Computed values

crystal, symmetry, experimental value, theory, formation enthalpy [eV/atom]
CsAcSiO4, No. 62, -, DFT (r2SCAN), -3.11
CsSc3Ta2W2O16, No. 13, -, DFT (r2SCAN), -3.08
Hf15NbGe16, No. 8, -, DFT (LDA), -0.72
CrB2, No. 141, "CrB2 (hexagonal, P6/mmm): formation enthalpy -129.8 kJ/mol", DFT (r2SCAN), -0.34
BaBiSbO6, No. 149, -, DFT (r2SCAN), -1.78
Ni3CuSi8, No. 221, -, DFT (r2SCAN), -0.18
Mn8Sb16O33, No. 1, -, r2SCAN+U, -1.65
Sr7PbO8, No. 225, -, r2SCAN+rVV10, -2.81
LaPd6ThS8, No. 200, -, DFT-PBEsol, -1.05
Mn3Co20B6, No. 225, -, DFT (r2SCAN), -0.13
Lu2HfO4S, No. 166, -, DFT (r2SCAN), -3.54
Zr36BeAl17C18, No. 187, -, DFT (r2SCAN), -0.72